polar orthorhombic (Pca21) Hf0.5Zr0.5O2 with Ti on 25% of the cation sites, stress-free, one quasi-random Hf12Zr12Ti8O64 cell
functional: r²SCAN+rVV10
density: 7.445 g/cm³
effective polar phonon frequency: 270 cm-1

O3 adsorbed on hydroxylated monoclinic ZrO2(-111), with 4.5 bridging OH per nm², coverage 0.75 per nm², intact
functional: RPBE-D3//r²SCAN+rVV10
remark: not checked against measurements
adsorption energy (negative if bound): -0.26 eV

H interstitial defect in a low-density amorphous InGaZnO₄ network (5.53 g cm⁻³), N = 168 atoms, sample 2, EF − E_CBM = 0, with respect to ½H₂
functional: DD-PBE0
remark: a learned potential made the glass; the activation energy is too high, to judge by measurements; the highest saddle's energy is only estimated
lowest formation energy plus long-range migration barrier (charge +1): 0.86 eV

amorphous In-Ga-O with In:Ga = 1:1, In atom (neighbours O at 2.07, 2.15, 2.16, 2.19 and 2.30 Å; nearest metal Ga at 3.08 Å; 4.47 Å from the defect) at interstitial H (charge 0; as H on metal; nearest metals Ga at 1.9 Å, Ga at 2.5 Å, In at 2.7 Å, Ga at 2.7 Å and In at 2.7 Å)
functional: r2SCAN
remark: a learned potential made the glass; this form is never the stable one in HSE06
net s spin on the atom (in its PAW sphere): 0.003 electrons
net p spin on the atom (in its PAW sphere): 0.004 electrons
net d spin on the atom (in its PAW sphere): 0.001 electrons

mono-Cl-terminated Si(100)-(2×1) (one Cl bonded to each dimer atom), etch step (*Ge)(*Si)(*SiCl)SiCl + HCl(g) → (*Ge)(*Si)SiCl2 + *SiHCl (HCl breaking the Si-Si dimer bond; Ge in place of one of the site's Si neighbours), 1.18 nm^2 surface supercell
functional: transition-state theory on ωB97M-V//r²SCAN+rVV10
remark: r2SCAN+rVV10 missed its lab check on barriers; a lower path may exist
log10 of the rate of crossing the barrier in s⁻¹ (from the gas at 1 Torr, per free site, 25 °C): -26.6
log10 of the rate of crossing the barrier in s⁻¹ (from the gas at 1 Torr, per free site, 250 °C): -14.1
log10 of the rate of crossing the barrier in s⁻¹ (from the gas at 1 Torr, per free site, 600 °C): -7.3
log10 of the rate constant of crossing the barrier in s⁻¹ (from the adsorbed state, 25 °C): -20.4

Os-rich 1/2[1 1̄ 1](2 1 0) APB in CsCl-type OsAl
functional: PBEsol + spin-orbit coupling + Landauer transport
remark: the same calculation in r2SCAN missed its lab check on pure metals' clean boundaries; may not be converged
specific resistance: 1.93 fΩ m²
mean electron reflection probability: 70.5 %
Landauer conductance per area: 0.3648 ×10¹⁵ S/m²

fluorinated monoclinic HfO2(-111), with 18.3 F per nm², reaction HfBr* + F* + SiBr4(g) → HfBr2* + SiFBr3(g) at a top Hf atom (originally bonded to already come out onto the surface, 6.3 Å from its site, and has 6 F), in a rebuilt form of the surface, 1.31 nm² cell
functional: r²SCAN+rVV10
remark: not checked against measurements; the surface has many rebuilt forms, and lower ones may exist; the surface is metastable, as it has a lower form
reaction energy of the ligand's uptake: -0.28 eV

amorphous Al₂O₃ surface with an OH density of 7.2 nm⁻², reaction FC6H4NH2 → C6H5FN* + H* (by N-H scission), simulation cell cross-section 1.11 nm²
functional: HSE06-D3(BJ)//r²SCAN+rVV10
remark: r2SCAN+rVV10 missed its lab check on barriers; one patch of a glass that a learned potential made; the slab has a lower form
activation barrier (from the adsorbed state): 1.28 eV
transition-state energy (relative to the separated reactants): -0.21 eV

amorphous In-Zn-O with In:Zn = 1:2, O atom (bonded to 1 In and 3 Zn; 3.36 Å from the defect) at interstitial H (charge -1; as H on metal; nearest metals Zn at 1.6 Å, Zn at 1.8 Å, Zn at 2.3 Å, Zn at 3.1 Å and In at 3.3 Å)
functional: r2SCAN
remark: not checked against measurements; a learned potential made the glass; usually not the lowest form at this charge; includes a lasting rearrangement of the glass; without the cell's charged background, about 0.2 eV higher per unit of positive charge; with the core hole its sign may differ
initial-state O 1s binding-energy shift (relative to its element's mean in the defect-free film): -0.06 eV
initial-state O 1s binding-energy shift (relative to the same atom without the defect): -0.08 eV

surface reaction WO(ads) → W(ads) + O(ads) on W(110)
functional: harmonic transition-state theory on RPBE//rev-vdW-DF2
log10 of the forward rate constant in s⁻¹ (200 °C): 2.5
log10 of the forward rate constant in s⁻¹ (300 °C): 4.3
log10 of the forward rate constant in s⁻¹ (400 °C): 5.5
log10 of the backward rate constant in s⁻¹ (300 °C, per site at unit coverages): 0.3

NH₂/NH-terminated amorphous Si₃N₄ (4.3 NH₂/nm², 4.3 NH/nm²), reaction RuO4 → RuO4* (in which the surface's Si-N bond parts), simulation cell cross-section 1.16 nm²
functional: optB88-vdW//r²SCAN+rVV10
remark: r2SCAN+rVV10 missed its lab check on barriers; an electron probably moves on adsorption; an unconfirmed saddle; its edge-sharing tetrahedra may be unusually reactive; its electronic state is in doubt; one patch of a glass that a learned potential made; the slab has a lower form
activation barrier (from the adsorbed state): 1.08 eV

gaseous Nb(NEt2)3, name: tris(diethylamido)niobium
functional: ωB97M-V//ωB97X-D3(BJ)
Nb 4d share of the orbital emptied by vertical ionization: 78 %
N 2p share of the orbital emptied by vertical ionization: 7 %
Nb 5s share of the orbital emptied by vertical ionization: 7 %
root-mean-square radius of the orbital emptied by vertical ionization: 1.6 Å

In₂O₃ in the amorphous state, mean spectrum of 8 random O atoms, sample 2, generated by quenching, no defect introduced, smeared by 1 eV, energy axis anchored to the peak position measured for ZnO
functional: LAK with a full core hole on r²SCAN geometries
remark: such values missed their lab check; a learned potential made the glass
onset of the O K-edge absorption (where the cross-section reaches 0.25 Mb): 531.26 eV
centroid of the O K-edge absorption (over 528 to 548 eV): 538.24 eV
peak energy of the O K-edge absorption (1st of 2 peaks): 533.2 eV
peak energy of the O K-edge absorption (2nd of 2 peaks): 537.5 eV

clean (0001) facet of Ru, reaction [C2H3O2]* + MoCl5 → Cl* + [C2H3O2]MoCl4* at a full inhibitor layer of acetic acid (bound by AcOH → C2H3O2* + ½ H2; 7.6 per nm²), less one molecule per cell,, 1.57 nm² supercell, gas pressure 10 Pa
functional: transition-state theory on optB88-vdW//r²SCAN+rVV10
remark: not checked against measurements; from a constrained structure, not a true saddle; the top may be a constrained point on the way into the layer; with estimated vibrations
log10 of the reverse rate constant in s⁻¹ (400 °C): 3.0

gaseous Hf(iPr)4
functional: PBE0-D3(BJ)
dipole moment: 0.25 D
HOMO energy: -6.37 eV
calculated HOMO-LUMO gap: 5.90 eV
zero-point energy: 959.4 kJ/mol
standard entropy at 298 K: 659 J/(mol K)
harmonic wavenumber of the strongest infrared band: 3000 cm-1

NMe3 adsorbed on amorphous SiO2 with 4.1 Si-CH3 per nm², not dissociated, surface concentration 0.69E14 cm-2
functional: ωB97M-V//r²SCAN+rVV10
remark: not checked against measurements; one small patch, and a learned potential made the glass
adsorption energy (negative if bound): -0.57 eV

hafnon (hafnium silicate), Hᵢ-N_O associate, charge -1, spin 1/2, about C1 symmetry, nucleus: Si with 4 O at 1.61 to 1.63 Å, 3.68 Å from the atom with the most spin
functional: HSE06
remark: this charge is never the stable one
net spin on the atom (in its Voronoi cell): 0.009 electrons
net p spin on the atom (in its PAW sphere): 0.003 electrons
net d spin on the atom (in its PAW sphere): 0.002 electrons

ZnO (zinc oxide), Ru_Zn, charge +1, spin 5/2, about C3v symmetry, nucleus: Zn with 4 O at 1.95 to 2.01 Å, 3.3 Å from the atom with the most spin, mean of 6 alike
functional: DD-PBE0 on HSE06 geometries
remark: the isotropic part lacks core polarization
isotropic ⁶⁷Zn hyperfine coupling a: 0.22 MHz
axial ⁶⁷Zn hyperfine coupling b (A∥ = a + 2b): 0.20 MHz

an isolated pair of neutral N and Na atoms, lowest electronic state found, spin-unrestricted
functional: scalar-relativistic r²SCAN
expectation value of S² (0.3 Å apart): 2.02
expectation value of S² (0.35 Å apart): 2.03
expectation value of S² (0.4 Å apart): 2.02
expectation value of S² (0.45 Å apart): 2.03
expectation value of S² (0.5 Å apart): 2.00
expectation value of S² (0.6 Å apart): 2.00

pristine TiN (100) facet, surface Ti atom (bonded to 5 N, and to N of the adsorbate; 0.1 Å below the adsorbate-free surface's top heavy atom; one of 2 alike) beside the adsorbed product of the step Hf(NMe2)4 → Hf(NMe2)3* + NMe2*, adsorption density 0.86 nm⁻²
functional: RPBE ΔSCF on r²SCAN+rVV10 geometries
remark: its lab check passed, but had no case like this; the program warned about the relaxation's electronic state; its calibration, in a metal, may not carry over; the product may have lower forms
core-level Ti 2p3/2 binding energy (from the Fermi level, calibrated to one measured line): 454.69 eV

Ti substituting for Co at the Σ11 (113)[11̄0] symmetric tilt grain boundary in fluorite CoSi₂, 1.07 solutes per nm² of boundary
functional: RPBE
remark: not checked against measurements
segregation energy from the same sort of site in bulk CoSi2 (negative if bound) (most stable site): -2.20 eV

Sc + Re system (two neutral atoms in free space), lowest-energy state found, with respect to the isolated atoms
functional: scalar-relativistic LDA
remark: not checked against measurements
interaction energy (0.3 Å apart): 8875.1 eV
interaction energy (0.35 Å apart): 5925.4 eV
interaction energy (0.4 Å apart): 4056.7 eV
interaction energy (0.45 Å apart): 2835.5 eV
interaction energy (0.5 Å apart): 2031.8 eV
interaction energy (0.6 Å apart): 1112.7 eV

aqueous [Zr(C2H5O7P2)(OH)(H2O)4], dodecahedral, singlet, ligand bound by 3 phosphoryl O, protonated at alcohol O and phosphoryl O; ligand, in any protonation state: 1-hydroxyethane-1,1-diphosphonate
functional: ωB97M-V/SMD//B3LYP-D4 with no outer waters
HOMO energy: -9.632 eV
LUMO energy (may be a diffuse state): 0.539 eV
continuum solvation energy: -305.8 kJ/mol
dipole moment: 20.74 D

the aqueous cleavage of the B-O bond of B(OH)2-OSi(OH)3 (a cluster model of borosilicate glass) by HF, 3 further explicit waters, etchant at 1 mol/L, associative path
functional: ωB97M-V/C-PCM//B3LYP-D4
remark: this method missed its lab check; in ωB97M-V/SMD it lies below a neighboring minimum, so is no barrier from that side
Gibbs energy of the second transition state relative to the separated reactants (H transfer, 25 °C): 31.6 kJ/mol

a-InGaZnO (In:Ga:Zn = 1:1:2), In atom (neighbours O at 2.04, 2.10, 2.10, 2.25 and 2.37 Å; nearest metal Ga at 2.97 Å; 2.33 Å from the defect) at an O vacancy (charge +1; the missing O was bonded to 1 In and 2 Ga; nearest metals Ga at 1.8 Å, Ga at 1.8 Å, In at 2.3 Å, Zn at 3.1 Å and Ga at 3.4 Å)
functional: HSE06 on r²SCAN geometries
remark: a learned potential made the glass; this form is never the stable one in HSE06
net s spin on the atom (in its PAW sphere): 0.000 electrons
net p spin on the atom (in its PAW sphere): 0.003 electrons
net d spin on the atom (in its PAW sphere): 0.005 electrons

a-InGaZnO (In:Ga:Zn = 2:1:1), O atom (bonded to 1 In, 1 Ga and 1 Zn; 3.11 Å from the defect) at interstitial H (charge -1; as H on metal; nearest metals In at 1.8 Å, In at 2.3 Å, Zn at 2.4 Å, Zn at 3.0 Å and Zn at 3.1 Å)
functional: HSE06 on r²SCAN geometries
remark: such values missed their lab check; a learned potential made the glass; usually not the lowest form at this charge
quadrupole coupling C_Q of ¹⁷O: 4.93 MHz

uncovered (110) face of molybdenum, Si atom (in C3H9Si; bonded to 3 C, and to 3 Mo of the surface) of the adsorbed product of the step SiMe3(NMe2) → SiMe3* + NMe2*, adsorption density 0.89 nm⁻²
functional: r²SCAN on r²SCAN+rVV10 geometries
remark: the product may have lower forms
Bader charge of Si (ground state): 1.72 e
Bader charge of Si (with the core hole, counting its charge): 0.88 e
adsorbate's gain of Bader electrons with the core hole (which overstates the charge transfer): 0.88

the reaction IrCl(CO)3* + BH2* → Ir(CO)3* + BH2Cl* on Ir(111)
functional: RPBE//rev-vdW-DF2
remark: this method puts whole depositions too far uphill
reaction energy (each species adsorbed separately): -0.36 eV

amorphous AlOF, ligand transfer F* + BCl3 → Cl* + BFCl2, which hands Cl to a top Al atom (originally bonded to 4 F and 2 O), 1.39 nm² cell
functional: transition-state theory on r²SCAN+rVV10
remark: this method missed its lab check on barriers; a lower path may exist; much of the barrier may be the way back from a partly reacted state; one site of one small amorphous model; the barrier may be largely the molecule's release from another site; the starting site has a lower form
log10 of the rate of crossing the barrier in s⁻¹ (from the gas at 1 Torr, per free site, 150 °C): 2.2
log10 of the rate of crossing the barrier in s⁻¹ (from the gas at 1 Torr, per free site, 250 °C): 2.1
log10 of the rate of crossing the barrier in s⁻¹ (from the gas at 1 Torr, per free site, 350 °C): 2.0
log10 of the rate constant of crossing the barrier in s⁻¹ (from the adsorbed state, 150 °C): 7.7
log10 of the rate constant of crossing the barrier in s⁻¹ (from the adsorbed state, 250 °C): 8.8
log10 of the rate constant of crossing the barrier in s⁻¹ (from the adsorbed state, 350 °C): 9.6

dissociation of adsorbed SiH₃I into adsorbed SiH₂I and an adsorbed H atom on Si-terminated IrSi(011) (axes b < a < c)
functional: RPBE//rev-vdW-DF2
remark: the saddle has no imaginary mode on a rigid slab; it probably has a faster way to split; the saddle is mainly another motion than the bond's breaking
energy of the transition state relative to the gas-phase reactant: 0.20 eV

CsCl-type NiAl(110) / CsCl-type RhAl(110) junction, listed bottom to top, strain ≤ 2%, close-packed rows parallel
functional: PBEsol + Landauer transport
remark: the same calculation in r2SCAN missed its lab check on sharp joins of pure metals; an idealized interface
specific resistance: 2.21 fΩ m²
mean electron reflection probability (incident from the lower NiAl): 74.1 %
mean electron reflection probability (incident from the upper RhAl): 41.6 %
Landauer conductance per area: 0.2621 ×10¹⁵ S/m²

bare RuAl(110), F atom (bonded to Mo) of intact adsorbed MoF6, coverage 1.00 per nm²
functional: RPBE ΔSCF on r²SCAN+rVV10 geometries
remark: its lab check passed, but had no case like this; partly dissociated, with a bond stretched by over 18%; at best metastable, as a reacted form is lower
core-level F 1s binding energy (from the Fermi level, calibrated to one measured line): 683.14 eV